Simulation summary

- K₂Mg₂Si₂O₇ (P-31m): r²SCAN's bands fitted to HSE06's (with spin-orbit coupling) electronic band gap used (HSE06 hybrid functional, spin-orbit effects included) 7.08 eV
- Cd3BeS4 (I-42m): r²SCAN's bands fitted to HSE06's (with spin-orbit coupling) electronic band gap used (HSE06 hybrid functional, spin-orbit effects included) 2.73 eV
- ordered Mg₀.₇₅Cd₀.₂₅S (Pmn2₁), temperature: 900, bands: hse06, carriers: holes, doping: 19: r²SCAN's bands fitted to HSE06's (with spin-orbit coupling) electronic band gap used (HSE06 hybrid functional, spin-orbit effects included) 3.87 eV
- AgZn2InS4 (I-42m): r²SCAN's bands fitted to HSE06's (with spin-orbit coupling) electronic band gap used (HSE06 hybrid functional, spin-orbit effects included) 2.17 eV
- Ag₂CdSiSeS₃ (Cm): r²SCAN's bands fitted to HSE06's (with spin-orbit coupling) electronic band gap used (HSE06 hybrid functional, spin-orbit effects included) 1.85 eV
- Ca₃Sn₂O₇ (Cmc2₁): r²SCAN's bands fitted to HSE06's (with spin-orbit coupling) electronic band gap used (HSE06 hybrid functional, spin-orbit effects included) 4.45 eV
- MgZnSi₂As₄ (I-4): r²SCAN's bands fitted to HSE06's (with spin-orbit coupling) electronic band gap used (HSE06 hybrid functional, spin-orbit effects included) 1.76 eV
- InSbSe₃ (P2₁/m): r²SCAN's bands fitted to HSE06's (with spin-orbit coupling) electronic band gap used (HSE06 hybrid functional, spin-orbit effects included) 0.84 eV
- CuCd₂GaTe₄ (I-42m): r²SCAN's bands fitted to HSE06's (with spin-orbit coupling) electronic band gap used (HSE06 hybrid functional, spin-orbit effects included) 1.26 eV
- CuInSiS₄ (I-4): r²SCAN's bands fitted to HSE06's (with spin-orbit coupling) electronic band gap used (HSE06 hybrid functional, spin-orbit effects included) 2.81 eV
- Mg₂GeSiP₄ (I-4): r²SCAN's bands fitted to HSE06's (with spin-orbit coupling) electronic band gap used (HSE06 hybrid functional, spin-orbit effects included) 2.09 eV
- TlSeS2 (P1): r²SCAN's bands fitted to HSE06's (with spin-orbit coupling) electronic band gap used (HSE06 hybrid functional, spin-orbit effects included) 1.25 eV
- Ag₃TaS₄ (P-43m): r²SCAN's bands fitted to HSE06's (with spin-orbit coupling) electronic band gap used (HSE06 hybrid functional, spin-orbit effects included) 2.70 eV
- CdBeTe₂ (I-42d): r²SCAN's bands fitted to HSE06's (with spin-orbit coupling) electronic band gap used (HSE06 hybrid functional, spin-orbit effects included) 2.39 eV
- Li₂HgSnTe₄ (I-42m): r²SCAN's bands fitted to HSE06's (with spin-orbit coupling) electronic band gap used (HSE06 hybrid functional, spin-orbit effects included) 1.01 eV
- ordered Mg₀.₂Zn₀.₈Se (P3m1): r²SCAN's bands fitted to HSE06's (with spin-orbit coupling) electronic band gap used (HSE06 hybrid functional, spin-orbit effects included) 2.44 eV
- CsGaSe₃ (P2₁/c): r²SCAN's bands fitted to HSE06's (with spin-orbit coupling) electronic band gap used (HSE06 hybrid functional, spin-orbit effects included) 2.71 eV
- Na₂MgSiO₄ (Pc): r²SCAN's bands fitted to HSE06's (with spin-orbit coupling) electronic band gap used (HSE06 hybrid functional, spin-orbit effects included) 5.64 eV
- MgCdTe2 (P-4m2): r²SCAN's bands fitted to HSE06's (with spin-orbit coupling) electronic band gap used (HSE06 hybrid functional, spin-orbit effects included) 2.02 eV
- SiTe2 (C2/c), temperature: 600, bands: hse06, carriers: electrons, doping: 19: r²SCAN's bands fitted to HSE06's (with spin-orbit coupling) electronic band gap used (HSE06 hybrid functional, spin-orbit effects included) 1.08 eV
- Cd2ZnTe2S (Cmc21): r²SCAN's bands fitted to HSE06's (with spin-orbit coupling) electronic band gap used (HSE06 hybrid functional, spin-orbit effects included) 1.76 eV
- BiGa₂Se₄ (P4/nnc): r²SCAN's bands fitted to HSE06's (with spin-orbit coupling) electronic band gap used (HSE06 hybrid functional, spin-orbit effects included) 1.95 eV
- aluminum arsenide: r²SCAN's bands fitted to HSE06's (with spin-orbit coupling) electronic band gap used (HSE06 hybrid functional, spin-orbit effects included) 1.99 eV
- HgZnSeS (R3m): r²SCAN's bands fitted to HSE06's (with spin-orbit coupling) electronic band gap used (HSE06 hybrid functional, spin-orbit effects included) 1.23 eV